Computed values

When AlAuPd$_{5}$ (P4/mmm) is calculated with r2SCAN, the interband ε2 (0.5 eV) is 24, the interband ε2 (0.75 eV) is 28, the interband ε2 (1 eV) is 31, the interband ε2 (1.25 eV) is 27, the interband ε2 (1.5 eV) is 22 and the interband ε2 (2 eV) is 16.
When BaPdSn (P2$_{1}$/c) is calculated with r2SCAN, the interband ε2 (0.5 eV) is 37, the interband ε2 (0.75 eV) is 33, the interband ε2 (1 eV) is 30, the interband ε2 (1.25 eV) is 24, the interband ε2 (1.5 eV) is 23 and the interband ε2 (2 eV) is 13.
When O$_{6}$SbSr$_{2}$Zn (I4/m) is calculated with r2SCAN, the interband ε2 (3 eV) is 0.04 and the interband ε2 (5 eV) is 0.97.
When As$_{2}$InK$_{2}$ (C2/m) is calculated with r²SCAN+rVV10, the interband ε2 (3 eV) is 11 and the interband ε2 (5 eV) is 8.2.
We ran r2SCAN on BaGaSc (P4/nmm) and found that its interband ε2 (0.5 eV) is 18, its interband ε2 (0.75 eV) is 18, its interband ε2 (1 eV) is 26, its interband ε2 (1.25 eV) is 19, its interband ε2 (1.5 eV) is 16 and its interband ε2 (2 eV) is 17.
When Ga$_{2}$RhY$_{5}$ (Pbam) is calculated with r2SCAN, the interband ε2 (3 eV) is 10 and the interband ε2 (5 eV) is 6.8.
When B$_{4}$LaRu (Pbam) is calculated with r2SCAN, the interband ε2 (3 eV) is 13 and the interband ε2 (5 eV) is 10.
We ran r2SCAN on CoTiZr (P2$_{1}$/m) and found that its interband ε2 (3 eV) is 19 and its interband ε2 (5 eV) is 9.7.
When Pt$_{2}$Sc$_{2}$Zn (P4/mbm) is calculated with r2SCAN, the interband ε2 (0.5 eV) is 94, the interband ε2 (0.75 eV) is 55, the interband ε2 (1 eV) is 38, the interband ε2 (1.25 eV) is 28, the interband ε2 (1.5 eV) is 20 and the interband ε2 (2 eV) is 17.
We ran r²SCAN+rVV10 on MnS$_{4}$V (P2/m) and found that its interband ε2 (0.5 eV) is 35, its interband ε2 (0.75 eV) is 16, its interband ε2 (1 eV) is 9.8, its interband ε2 (1.25 eV) is 9.9, its interband ε2 (1.5 eV) is 10 and its interband ε2 (2 eV) is 10.
When Y2Ni3Cu4 (Fmmm) is calculated with r2SCAN, the interband ε2 (0.5 eV) is 70, the interband ε2 (0.75 eV) is 61, the interband ε2 (1 eV) is 48, the interband ε2 (1.25 eV) is 37, the interband ε2 (1.5 eV) is 28 and the interband ε2 (2 eV) is 14.
We ran r²SCAN+rVV10 on BaIrRhSb$_{2}$ (I-4m2) and found that its interband ε2 (0.5 eV) is 26, its interband ε2 (0.75 eV) is 22, its interband ε2 (1 eV) is 20, its interband ε2 (1.25 eV) is 19, its interband ε2 (1.5 eV) is 15 and its interband ε2 (2 eV) is 14.
We ran r2SCAN on MoPdPt (Pnma) and found that its interband ε2 (3 eV) is 32 and its interband ε2 (5 eV) is 7.5.
We ran r²SCAN+rVV10 on La8As4Se3S (R-3m) and found that its interband ε2 (0.5 eV) is 1.7, its interband ε2 (0.75 eV) is 0.64, its interband ε2 (1 eV) is 0.28, its interband ε2 (1.25 eV) is 0.19, its interband ε2 (1.5 eV) is 0.23 and its interband ε2 (2 eV) is 1.1.
When Ag$_{5}$RuY$_{6}$ (Cmmm) is calculated with r2SCAN, the interband ε2 (3 eV) is 6.4 and the interband ε2 (5 eV) is 6.7.
When Ag$_{3}$GaSn$_{4}$Sr$_{2}$ (P-4m2) is calculated with r2SCAN, the interband ε2 (3 eV) is 15 and the interband ε2 (5 eV) is 4.7.